Simulation summary

At the DD-RSH-CAM level, B on Sb's site in zinc-blende InSb [F-43m] (remark: a further charge may be stable; this method missed its lab check) shows a q_max (stable charge states) of 0.00 e and a lowest thermodynamically stable charge state of -2 e. According to a collision-limit estimate on ωB97M(2)//PBE0-D3(BJ), the gas-phase reaction Zr(MeCp)(OtBu)3 → Zr(MeCp)(OtBu)2 + OtBu (remark: not checked against measurements) has a log10(k∞,max/s⁻¹) at 200 °C of -30.5, a log10(k∞,max/s⁻¹) at 300 °C of -21.6 and a log10(k∞,max/s⁻¹) at 400 °C of -15.4. According to r2SCAN, a regular Al-O bond near the interface of amorphous Al2O3 on amorphous In3GaZn2O8 (2.8 Å into the amorphous Al2O3 from interface 2, total charge 0, reaction: Al-O + H2 → Al-H + H-O) (remark: one path at one site in one model; not checked against measurements) has an activation energy of the forward reaction of 0.59 eV. At the PBE0-D3(BJ) level, the gas-phase reaction Sn(OEt)4 → Sn(OEt)3 + OEt (remark: not checked against measurements) shows an enthalpy of bond dissociation at 298 K of 290.6 kJ/mol and a ΔrS(298 K, 1 bar) of 218 J/(mol K). According to r²SCAN with spin–orbit coupling, BaCuAs [#194] (r2SCAN-relaxed structure) (remark: without dispersion, so weakly bound layers or chains may lie too far apart; its Fermi surface is small, so slight doping could change this greatly; it has a gap, or nearly one, in some functional, so may be no metal) has a mean Fermi velocity vF of 3.39 ×10⁵ m/s. According to B2GP-PLYP-D3(BJ)//ωB97X-D3(BJ), WH2 → WH + H (gas phase) (remark: not checked against measurements) has a ΔE_diss(0 K) of 2.83 eV. At the ωB97X-D3(BJ) level, the reactant complex of the gas-phase oxidative addition MoCp(CO)(NO) + H2O → MoHCp(OH)(CO)(NO) (singlet) shows an O–H distance (bond broken in the reaction) of 0.97 Å, a MBO(O–H) for the bond broken during the reaction of 0.96, a molybdenum–oxygen distance for the bond that the reaction forms of 2.27 Å, a Mo-O Mayer bond order (bond formed by the reaction) of 0.34, a molybdenum–hydrogen distance for the bond that the reaction forms of 2.74 Å and a Mo-H Mayer bond order (bond formed by the reaction) of 0.00. At the r²SCAN+rVV10//rev-vdW-DF2 level, the cyclic adsorbate cyclo[C(CH2)CHCHCHCHCH] on a Mo(110) slab (remark: the same calculation in rev-vdW-DF2 missed its lab check) shows a formation energy referenced to gas-phase CH4 and H2 of 4.88 eV. At the HSE06 (partly with r²SCAN force constants) + T-matrix and Boltzmann transport level, Sn on Al's site in wurtzite AlN [P63mc] (charge -1, no free-carrier scattering, 1e20 defects/cm³) (remark: the same calculation in r2SCAN missed its lab check on dopants that give free carriers; the defect's scattering is probably a little low) shows an avg. phonon-defect relaxation rate 1/τ_def (f = 2 THz) of 47 ns⁻¹, an avg. phonon-defect relaxation rate 1/τ_def (f = 3 THz) of 110 ns⁻¹, an avg. phonon-defect relaxation rate 1/τ_def (f = 4 THz) of 190 ns⁻¹, an avg. phonon-defect relaxation rate 1/τ_def (f = 6 THz) of 120 ns⁻¹, an avg. phonon-defect relaxation rate 1/τ_def (f = 8 THz) of 130 ns⁻¹ and an avg. phonon-defect relaxation rate 1/τ_def (f = 12 THz) of 150 ns⁻¹. At the r2SCAN level, an In atom (bonded to 5 O; 3.95 Å from the defect) at an O vacancy holding one H (charge +1; as H on metal; the missing O was bonded to 1 In, 2 Ga and 1 Zn; nearest metals Ga at 1.8 Å, In at 2.0 Å, Ga at 2.5 Å, Zn at 2.6 Å and Ga at 3.7 Å) in amorphous In-Ga-Zn oxide (In:Ga:Zn = 1:2:1) (remark: not checked against measurements; a learned potential made the glass; without the cell's charged background, about 0.2 eV higher per unit of positive charge; with the core hole its sign may differ) shows an initial-state In 1s core-level binding energy shift relative to the In average in the defect-free film of 0.08 eV and an initial-state ΔBE(In 1s) vs. the same atom without the defect of 0.14 eV. According to RPBE ΔSCF on r²SCAN+rVV10 geometries, a C atom (in C5H16NSi2; bonded to 3 H and Si; one of 5 alike) of reacted SiMe3(NHSiMe3) (split into C5H16NSi2 (on Ru) and CH3 (on Ru)) on clean RuAl(110) surface (surface coverage 1.00 nm⁻²) (remark: not checked against measurements; other products may be lower) has a core-level C 1s binding-energy shift (relative to C bonded to 3 H and Si in gaseous SiMe3(NHSiMe3), after adding the adsorbate-free surface's work function) of -0.74 eV. According to r2SCAN, off-center Cl on Lu's site in LuSi [Cmcm] (remark: not checked against measurements) has a ΔEf relative to the most stable Cl site (Lu-rich limit set by E_f = 0 for a native defect) of 6.07 eV, a ΔEf relative to the most stable Cl site (Si-rich limit set by E_f = 0 for a native defect) of 0.00 eV and a formation energy relative to the most stable Cl site, at the midpoint of the chemical potential range of 2.52 eV.